{"compound": "pristine β-Si3N4(0001)", "system": "etch step CH3F(g) → CH3 (on 1 N) + F (on 1 Si) (CH3F breaking its C-F bond), in-plane cell area of 1.50 nm²", "method": "rev-vdW-DF2//r²SCAN+rVV10", "remark": "not checked against measurements; a lower path may exist; the surface is metastable, as it has a lower form", "intrinsic activation barrier (referenced to the adsorbed reactants) [eV]": 0.61, "energy of the transition state with respect to the infinitely separated reactants [eV]": -0.40, "reverse barrier height [eV]": 3.79}
{"compound": "α-cristobalite SiO2(101) with 4.9 single silanols per nm²", "system": "reaction O-H* + SiMe2(NMe2)2 → O-SiMe(NMe2)2* + CH4 (first ligand exchange), 1.63 nm² cell", "method": "rev-vdW-DF2//r²SCAN+rVV10", "remark": "r2SCAN+rVV10 missed its lab check on barriers", "transition-state energy relative to the adsorbed state [eV]": 1.93, "E_TS − E(separated reactants) [eV]": 1.02, "reverse barrier from the adsorbed products [eV]": 2.96, "effective energy barrier including the desorption step (largest climb from any state to any later state) [eV]": 1.93}
{"compound": "Si(110) surface with all other surface sites capped by H", "system": "reaction GeH3* → GeH* + H2(g) (elimination from an adsorbed fragment; the group's H leaves with one of its own H atoms) at two bonded surface atoms (Si-GeH3 and Si-H), surface supercell of 1.25 nm²", "method": "RPBE//r²SCAN+rVV10", "remark": "not checked against measurements; a higher saddle may lie on the way; the saddle covers only part of the step; the surface rearranged as it relaxed", "E_act [eV]": 1.60, "reverse barrier from the adsorbed products [eV]": 0.54}
{"compound": "Si0.5Ge0.5(100)-(2×1), with one H on each dimer atom", "system": "reaction Si-H* + ZrCl4 → Si-ZrCl3* + HCl (ligand exchange on a hydrogen-ended surface), 1.22 nm² cell", "method": "ωB97M-V//r²SCAN+rVV10", "remark": "not checked against measurements; one random arrangement of the alloy", "transition-state energy relative to the adsorbed state [eV]": 1.79, "E_TS − E(separated reactants) [eV]": 1.17, "reverse barrier from the adsorbed products [eV]": 0.23, "effective energy barrier including the desorption step (largest climb from any state to any later state) [eV]": 1.96}